With EV93, we obtain for the neutral C vacancy in KAgCO3 (Pcca, #54) (supercell of 24 atoms) a net spin moment of the cell of 2 μB and a largest spin moment on one atom of 0.938 μB.

Calculations on neutral Ta on the vanadium site in TaNb2VN4 (P-6m2, #187) (supercell of 32 atoms) with GGA-PBEsol yield a density of states within about 0.4 eV of the Fermi level of 0.162 states/eV per atom.